* orthorhombic Rh2Si (Pnma), Co2Si structure with b < a < c, sheared on the (010) plane in the [100] direction, remaining stresses relaxed to zero: r²SCAN Rh–Rh distance for the most elongated Rh–Rh neighbor pair under 0% shear strain 2.810 angstrom, Rh–Rh distance for the most elongated Rh–Rh neighbor pair under 1.4% shear strain 2.829 angstrom, Rh–Rh distance for the most elongated Rh–Rh neighbor pair under 3.5% shear strain 2.860 angstrom, Rh–Rh distance for the most elongated Rh–Rh neighbor pair under 7% shear strain 2.918 angstrom, Rh–Rh distance for the most elongated Rh–Rh neighbor pair under 10.5% shear strain 2.992 angstrom, Rh–Rh distance for the most elongated Rh–Rh neighbor pair under 12.2% shear strain 3.037 angstrom
* RhAl (Pm-3m), in tension along [100], other stresses relaxed: r²SCAN (remark: past the first instability in r2SCAN) length of the most stretched Rh–Rh bond at 42.5% tensile strain 4.241 angstrom, length of the most stretched Rh–Rh bond at 45% tensile strain 4.316 angstrom, length of the most stretched Rh–Rh bond at 47.5% tensile strain 4.390 angstrom, length of the most stretched Rh–Rh bond at 50% tensile strain 4.465 angstrom, length of the most stretched Rh–Rh bond at 52.5% tensile strain 4.539 angstrom, length of the most stretched Rh–Rh bond at 55% tensile strain 4.614 angstrom